DFT (PBE) predicts that the (010) surface plane of ZnTiO3 (zinc titanium oxide) in Pna2_1 (10.2 Å thick film) has an ionization potential of 6.7 eV.

HSE06 hybrid DFT predicts that a 2D form of ordered GaTe0.5Se0.5 (remark: doubtful) has an ionization potential of 5.6 eV.

DFT (PBE) gives the (11-20) surface plane of InAl2As3 (indium aluminum arsenide) in P3m1 (8.2 Å thick film) an ionization potential of 5.2 eV.

DFT-LDA gives TiSiO4(010) in Cmmm (15.6 Å thick film) an ionization potential of 7.8 eV.